Within RPBE ΔSCF on r²SCAN+rVV10 geometries, an I atom (bonded to Ti, and to Ni of the surface; one of 2 alike) of intact adsorbed TiI4 on pristine (010) facet of Pnma NiSi (smallest lattice constant b) (surface concentration Γ = 0.89 nm⁻²) (remark: its lab check passed, but had no case like this; the thin slab distorts; the surface is metastable, as it has a lower form; partly dissociated, with a bond stretched by over 18%; at best metastable, as a reacted form is lower) is found to have an I 3d5/2 binding energy (referenced to the Fermi level, calibrated to one measured line) of 619.20 eV.